Calculated properties

crystal	symmetry	system	method	remark	result
amorphous phase of InGaZnO4 (270 K/ps quench)	-	Zn atom (bonded to 4 O at 1.93 to 2.09 Å), defect-free, quenched sample 4	r²SCAN	such values missed their lab check; a learned potential made the glass; the sign means little, as η is near 1	quadrupole coupling C_Q of ⁶⁷Zn -18.3 MHz; field-gradient asymmetry η 0.94
dehydrated amorphous SiO2 surface exposing strained silicon atoms and bearing 1.4 free OH groups per square nanometer	-	C atom (in C9H24N3Zr; bonded to 3 H and N; C-N 1.45 Å) of reacted Zr(NEtMe)4 (split into C9H24N3Zr (on O and Si) and C3H8N (on Si)), coverage 0.69 per nm²	HSE06 ΔSCF on r2SCAN+rVV10 geometries	not checked against measurements; one small patch, and a learned potential made the glass; the surface is metastable, as it has a lower form; other products may be lower	core-level C 1s binding-energy shift (relative to C bonded to 3 H and N in gaseous Zr(NEtMe)4) -0.65 eV
bare α-Al2O3(0001)	-	C atom (bonded to 3 F and C; one of 2 alike) of intact adsorbed hexafluoroacetylacetone (enol), coverage 0.73 per nm²	r2SCAN on r2SCAN+rVV10 geometries	at best metastable, as a reacted form is lower; a bond of the surface opens; less sure, as electrons probably drifted into a level that the hole pulls down	Bader charge of C (with the core hole, counting its charge) 0.91 e; adsorbate's gain of Bader electrons with the core hole (which overstates the charge transfer) 0.23
diamond cubic Si	Fd-3m	B on Si's site next to interstitial Ni, charge -1, C3v symmetry, local vibrational mode: the only one found about its light atoms	RPBE at r2SCAN's lattice	further local modes may be missing	harmonic wavenumber (64-site cell, one k-point) 721 cm-1